1. ordered Sc$_{0.5}$Al$_{0.5}$N (110) (P4/mmm, tetragonal), 19.3 Å slab: GGA-PBEsol theoretical lowest direct bandgap 0.949 eV
2. Mg2HgZn2Te5 (R3m): GGA-PBE elastic tensor component C$_{13}$ 23.38 GPa, elastic tensor component C$_{33}$ 66.41 GPa, elastic tensor component C$_{44}$ 12.51 GPa
3. ordered GaSe$_{0.5}$S$_{0.5}$ (P$\bar{3}$m1, trigonal), free-standing 2D crystal, 1L nanosheet: HSE06@PBE theoretical lowest direct bandgap 3.233 eV
4. zinc tungstate (001) (P2/c, monoclinic), 7.4 Å slab: GGA-PBEsol electron affinity (EA) 5.6 eV
5. ZrTaSnS$_{6}$, free-standing 2D crystal: GGA-PBE mean density of states in a window of roughly ±0.4 eV centred on E$_{F}$ 0.260 states/eV per atom
6. cadmium tin phosphide chalcopyrite: GGA-PBEsol orientationally averaged effective hole mass (harmonic average) 0.088 m_e
7. BiSbBr$_{6}$ (C2, monoclinic), free-standing 2D crystal, 1L nanosheet: vdW-DF-cx E$_{vac}$ − E$_{VBM}$ 6.9 eV
8. SnZnSe$_{2}$ (R3m, rhombohedral), neutral Sn interstitial, periodic cell with 28 atoms: PBE+D3(BJ) theoretical width of the largest electronic gap close to E$_{F}$ 0.488 eV, theoretical E$_{LUMO}$ − E$_{HOMO}$ 0.488 eV
9. Ni$_{2}$InSb (100) (Pmn2$_{1}$, orthorhombic), 7.7 Å slab: GGA-PBE mean density of states in a window of roughly ±0.2 eV centred on E$_{F}$ 0.624 states/eV per atom
10. TiVRuC (P$\bar{3}$m1, trigonal), neutral C vacancy (next to 6 V), 32-atom supercell, referenced to the pure elements: PET-MAD-S 1.6 (machine-learned potential) formation enthalpy 1.9 eV
11. Ca$_{4}$PAsI$_{2}$ (010) (C2/m, monoclinic), 6.5 Å slab: LDA E$_{vac}$ − E$_{VBM}$ 3.3 eV
12. InGaNAs (R3m), (11-20) surface, 5.6 Å film: PBE+D3(BJ) theoretical lowest direct bandgap 0.513 eV
13. SnPt2Se6 (C2/m): GGA-PBE (remark: doubtful: it includes the strain energy of another functional's geometry) E$_{form}$ -0.3 eV atom⁻¹
14. BiSbSeTe$_{2}$ (P2/m, monoclinic), free-standing 2D crystal, 1L nanosheet: optB88-vdW (remark: doubtful) orientationally averaged effective hole mass (harmonic average) 0.302 m_e
15. SnAlInGeO$_{6}$ (R3, rhombohedral): SevenNet-0 (machine-learned potential) B$_{0}$ 127 GPa
16. Zn$_{3}$SSe$_{2}$ (P3m1, trigonal), Br substitutional on Se (site 1 of 2), on 1 of 8 sublattice sites: LDA (remark: doubtful: it includes the strain energy of another functional's geometry) substitution energy 1.3 eV
17. TiSSe (P6$_{3}$mc, hexagonal), free-standing 2D crystal, 4-layer stack: PBE+D3(BJ) mean nearest-neighbour distance 2.468 Å, thickness t measured between outermost atomic centres 21.34 Å, mean interlayer distance 6.072 Å
18. ZnCdGeSiO$_{6}$ (R3, rhombohedral): r²SCAN (remark: doubtful) orientationally averaged effective hole mass (harmonic average) 2.295 m_e
19. LaAu$_{3}$, thin (0001)-oriented layer, roughly 7 angstroms thick: r²SCAN workfunction 3.6 eV
20. Al2BP3 (I-4m2), neutral B vacancy, 30-atom cell, from the pure elements: GGA-PBEsol formation enthalpy 2.3 eV
21. MgHgS2 (R3m), neutral Mg vacancy, 28-atom cell: GGA-PBEsol average outward relaxation of the first-neighbor shell around the defect -0.086 Å, largest atomic shift in the host crystal 0.216 Å
22. ordered HgS$_{0.5}$Te$_{0.5}$ (P6$_{3}$mc, hexagonal), neutral S vacancy, periodic cell with 32 atoms: r²SCAN average outward relaxation of the first-neighbor shell around the defect -0.139 Å, largest atomic shift in the host crystal 2.071 Å
23. ordered Ge$_{0.25}$Si$_{0.75}$ (P$\bar{4}$m2, tetragonal), Co substitutional on Si (next to 4 Si), on 1 of 24 sublattice sites: LDA (remark: doubtful) M$_{tot}$ per cell 0.340 Bohr magnetons, maximum local spin moment 0.136 Bohr magnetons
24. LaSbTe (100) (P4/nmm, tetragonal), 11.1 Å slab: GGA-PBE (remark: doubtful) mean density of states in a window of roughly ±0.2 eV centred on E$_{F}$ 0.510 states/eV per atom